Calculated properties

Task: estimate the DD-r2SCAN result for Ta_{i} in cubic gallium(III) arsenide (in its lowest form at each charge).
Answer: minimum principal component of the elastic dipole tensor for q = 0 (positive = expansive) 4.7 eV, second-largest principal component of the elastic dipole tensor for charge state 0 (positive if the defect expands the lattice) 4.7 eV and elastic dipole tensor, max. principal value (q = 0, > 0 for expansion) 9.2 eV